{"compound": "the reaction CH3CCHC* → CH2CCHC* + H* on Rh(111)", "method": "harmonic transition-state theory on optB88-vdW//rev-vdW-DF2", "remark": "the same calculation in rev-vdW-DF2 missed its lab check on barriers", "log10 k_fwd (s⁻¹) at 200 °C": 8.0, "log10 k_fwd (s⁻¹) at 300 °C": 8.8, "log10 k_fwd (s⁻¹) at 400 °C": 9.3, "300 °C reverse rate constant per site at unit coverages, log10(k/s⁻¹)": 7.4}